Simulation summary

formula  symmetry  case  functional  remark  result
Ba2Bi2O5  Ima2  -4.5% biaxial strain in the (001) plane  HSE06  -  theoretical VBM–CBM gap 2.25 eV
Rh-Co compound Rh$_{5}$Co  P4/mmm, no. 123  -  MACE-MPA-0 (machine-learned potential)  -  volume per atom 13.8 Å3/atom
Ta-Mn-Al compound Ta$_{2}$Mn$_{3}$Al  Cmmm, no. 65  (001) biaxial strain, ε$_{∥}$ = +2.4%, ε$_{⊥}$ = 0  PBEsol  -  D(E) averaged from about 0.2 eV below to about 0.2 eV above E$_{F}$ 0.740 states/eV per atom; spin polarization P close to the Fermi level -78.18 %; maximum site-projected spin moment 0.862 μB; mean in-plane stress σ$_{∥}$ (positive = tensile) 11.29 GPa
MgAu$_{2}$CoC (magnesium gold cobalt carbide)  P4/mmm, no. 123  -  rev-vdW-DF2  -  volume per atom 14.3 Å3/atom
CaSrPBr  R3m  -  PBEsol  -  formation energy from the elements -1.64 eV per atom
CI$_{2}$Se$_{4}$  Pna2$_{1}$, no. 33  at 6 gigapascals  rVV10  -  electron effective mass m* 0.34 m₀
Cu$_{2}$HgSnS$_{2}$Te$_{2}$  Fmm2, no. 42  -  HSE06  doubtful: it includes the strain energy of another functional's geometry  formation energy from the elements -0.28 eV per atom
ScCsSe$_{2}$ (scandium cesium selenide)  R$\bar{3}$m, no. 166  -  r²SCAN  -  θ$_{D}$ from elastic constants 250.0 K
Li-Sc-Rh-Pt compound LiScRhPt  F$\bar{4}$3m, no. 216  -  LAK  -  volume per atom 15.6 Å3/atom
ScGaBr$_{6}$ (scandium gallium bromide)  Fm$\bar{3}$m, no. 225  -  PBEsol  -  electron effective mass m* 0.20 m₀
Pb$_{2}$SnS$_{3}$ (lead tin sulfide)  I4/mmm, no. 139  -  PBEsol  -  volume per atom 25.1 Å3/atom
Mn3AlB4  Pmmm  -  RPA@PBEsol  doubtful: it includes the strain energy of another functional's geometry  formation energy from the elements -0.34 eV per atom
Au-In-Bi compound Au$_{2}$InBi$_{2}$  P2$_{1}$/m, no. 11  -  r²SCAN  doubtful  D(E) averaged from about 0.2 eV below to about 0.2 eV above E$_{F}$ 0.344 states/eV per atom
MgHg$_{3}$S$_{2}$Se$_{2}$  R3m, no. 160  -  HSE06  -  theoretical minimum direct band gap 0.519 eV
ordered Mg$_{0.5}$Zn$_{0.5}$Te  Pm, no. 6  -  optPBE-vdW  -  hole conductivity effective mass (directional harmonic mean) 0.345 m₀
DyAgSe$_{2}$ (dysprosium silver selenide)  R$\bar{3}$m, no. 166  -  HISS  -  maximum site-projected spin moment 4.779 μB